AlB2As3 [P3m1], V_Al (q = 0), 54-atom supercell, elemental reference states | SevenNet-0 (machine-learned potential) | E_form: -0.08 eV
Mg2OS [Pmmn], H_i (q = 0), 32-atom supercell, elemental reference states | AM05 (remark: doubtful: it includes the strain energy of another functional's geometry) | E_form: 3.32 eV
Ga8P7As [P3m1], neutral Ga vacancy (site 2 of 8), 48-atom cell, from the pure elements | MACE-MPA-0 (machine-learned potential) | E_form: 3.09 eV
TcLiF6 [Fm-3m], Tc_Li (q = 0), 32-atom supercell, elemental reference states | PET-MAD-S 1.6 (machine-learned potential) | E_form: 3.29 eV
SnGe3 [R3m], V_Sn (q = 0) (site 2 of 2), supercell size: 32 atoms, chemical potential limit: Ge-rich | PET-OMat-S (machine-learned potential) | E_form: 2.21 eV
BeCdZn2S4 [Cm], neutral S vacancy (site 6 of 8), 32-atom cell, from the pure elements | hybrid DFT (HSE06) (remark: doubtful: it includes the strain energy of another functional's geometry) | E_form: 3.28 eV
Sc4CNSe2 [P2/m], V_Sc (q = 0) (next to 2 C and 1 N), 32-atom supercell, elemental reference states | PET-OMAD-S (machine-learned potential) | E_form: 4.35 eV
Sn3Pb4S6Se [Cm], V_Pb (q = 0) (site 1 of 4), 42-atom supercell, elemental reference states | PET-OMAD-S (machine-learned potential) | E_form: 0.96 eV
Rh5V3 [Amm2], Vac_Rh (q = 0) (site 3 of 3), supercell size: 32 atoms, chemical potential limit: Rh-rich | LAK (remark: doubtful: it includes the strain energy of another functional's geometry) | E_form: 2.27 eV
GaAl7P4As4 [P1], neutral Al vacancy (site 6 of 7), 32-atom cell, from the pure elements | DFT (PBEsol) (remark: doubtful) | E_form: 4.16 eV
Pt3Ti4 [R-3], H_i (q = 0), supercell size: 28 atoms, chemical potential limit: Ti-rich | hybrid DFT (HSE06) (remark: doubtful: it includes the strain energy of another functional's geometry) | E_form: 0.34 eV
Ga4N3P [Pmn21], neutral Ga vacancy (site 3 of 3), 32-atom cell, from the pure elements | PET-OMat-S (machine-learned potential) | E_form: 5.45 eV
AuSrSbSe3 [P21/m], V_Sb (q = 0), 24-atom supercell, elemental reference states | DFT (r2SCAN) | E_form: 2.24 eV
GeSi5 [P-6m2], Si_Ge (q = 0), supercell size: 48 atoms, chemical potential limit: Si-rich | MACE-MPA-0 (machine-learned potential) | E_form: -0.02 eV
Cd2STe [I-42d], Cd_i (q = 0), 40-atom supercell, elemental reference states | DFT (PBEsol) | E_form: 2.00 eV
Pd4ZrMg3 [P4/mmm], V_Mg (q = 0) (8-fold site), 32-atom supercell, elemental reference states | MACE-MPA-0 (machine-learned potential) | E_form: 2.21 eV